Computed values

With DFT-HSE06, we obtain for As substituting for O (4-fold site) in orthorhombic LaYO3 (space group Pnma) (1 in 24) a cell parameter a of 6.024 Å, a lattice parameter b of 8.939 Å, a unit cell dimension c of 5.919 Å, a ⟨d⟩ from the doped site to its 4 NNs of 2.804 Å and an atomic volume change ΔΩ/Ω_0 of 4.993 %. Calculations on Co2Ni3Si10 (space group I4/mmm) with DFT-r2SCAN yield a cell parameter a of 3.771 Å and a unit cell dimension c of 26.76 Å.